Calculated properties

monoclinic Cs2GeF4 in #11 was studied in r2SCAN, where its electron occupation of the 2p subshell per fluorine atom equals 5.7 and its mean energy of the filled fluorine 2p states measured from the valence band edge equals -2.52 eV.